manganese ditelluride (MnTe$_{2}$) (Fd-3m, no. 227), (0 0 1) surface plane, 8.2 Å film
functional: PET-OMat-S (machine-learned potential)
surface energy γ: 0.27 J/m²

Al$_{4}$PAs$_{3}$ (Pmm2, no. 25), neutral phosphorus vacancy, 32-atom cell
functional: DFT-LDA
remark: doubtful: the moment doesn't fit the electron count, so bands are partly filled on this k-mesh
computed largest energy gap near the Fermi level: 0.860 eV
computed HOMO-LUMO gap: 0.000 eV

Al$_{4}$Ga$_{4}$P$_{3}$As$_{5}$ (Pm, no. 6), silicon at the phosphorus position (next to 2 Al and 2 Ga), 1 in 6
functional: GGA-PBEsol
unit-cell parameter a: 6.800 Å
b-axis lattice constant: 3.951 Å
unit cell dimension c: 13.05 Å
⟨d$_{NN}$⟩ (dopant site, 4-fold coordination): 2.413 Å
relative variation of the volume per atom: 0.614 %

HgCuBa$_{2}$S$_{4}$ (P4/mmm, no. 123), selenium at the sulfur position (5-fold site), 1 in 16
functional: r2SCAN+SOC
remark: doubtful: it includes the strain energy of another functional's geometry
ΔE$_{sub}$: 0.05 eV

A15 triniobium aluminide, zirconium at the niobium position, 8.33% Zr
functional: GGA-PBE
remark: doubtful: the average over energy may be far from the value at the Fermi level itself, and can even change the other way
density of electronic states g(E) within roughly 0.4 eV on either side of the Fermi level: 1.288 states/eV per atom

Si$_{5}$C (1 0 0) surface (I-4m2, no. 119), 5.3 Å film, hydrogen-capped
functional: PBE+D3
IP: 4.07 eV

TiBrCl (1 0 0) surface (P4/nmm, no. 129), 4.4 Å film
functional: DFT-LDA
computed E$_{g}$: 0.00 eV

Sn$_{2}$NiPdZr$_{2}$ (R3m, no. 160), neutral palladium on the zirconium site (10-fold site), 24-atom cell
functional: GGA-PBEsol
average outward relaxation of the first-neighbor shell around the defect: -0.030 Å
largest displacement magnitude among host-lattice atoms: 0.117 Å

GaInS$_{2}$ (P6$_{3}$mc, no. 186), neutral indium vacancy, under +1.5% of biaxial strain in the (0001) plane, 32-atom cell, from the pure elements
functional: PBE+D3(BJ)
defect formation enthalpy ΔH$_{f}$: 3.30 eV

SnGeO2 (P4/nmm), neutral O vacancy (next to 4 Sn), 32-atom cell
functional: DFT-LDA
computed HOMO-LUMO gap: 0.000 eV

Nb$_{2}$CS$_{2}$ (R-3m, no. 166), tantalum at the niobium position, 7.14% Ta
functional: GGA-PBE
density of electronic states g(E) within roughly 0.4 eV on either side of the Fermi level: 0.283 states/eV per atom

VHf$_{2}$CN$_{2}$ (Imm2, no. 44)
functional: GGA-PBEsol
remark: not the ground state; doubtful
density of electronic states g(E) within roughly 0.2 eV on either side of the Fermi level: 0.475 states/eV per atom

Cu4In3Sn (Pmm2)
functional: RPBE
density of electronic states g(E) within roughly 0.4 eV on either side of the Fermi level: 0.332 states/eV per atom

ReNa$_{2}$I$_{6}$, 2D slab
functional: MACE-MPA-0 (machine-learned potential)
enthalpy of formation: -0.69 eV/atom

WMo7N8 (Pmm2), neutral N interstitial, 32-atom cell
functional: r²SCAN
density of electronic states g(E) within roughly 0.4 eV on either side of the Fermi level: 0.359 states/eV per atom

TiZrH$_{2}$ (Pmmm, no. 47)
functional: GGA-PBE
density of electronic states g(E) within roughly 0.4 eV on either side of the Fermi level: 0.609 states/eV per atom